apatite-type Sr5V3O12F: calculated and measured properties

### Young's modulus
| source | value | notes |
|---|---|---|
| r2SCAN+rVV10 | 93 GPa | calculated |
| r²SCAN | 89 GPa | calculated |
| lab | 120 GPa | single crystal |